calcium indate (CaIn2O4) [No. 227], H interstitial (H_i)
functional: DD-RSH-CAM
acceptor charge transition level (CTL) of the defect above EV in DD-RSH-CAM: 4.94 eV

SrK2Br3Cl [No. 58], Br vacancy defect (Vac_Br)
functional: the study of a defect in DD-RSH-CAM (on r2SCAN's structures)
acceptor charge transition level (CTL) of the defect above EV in DD-RSH-CAM: 6.89 eV
distance of the deepest charge transition level from the closer band edge, calculated with DD-RSH-CAM: 1.70 eV
anion vacancy donor level below the conduction band minimum (DD-RSH-CAM): 1.70 eV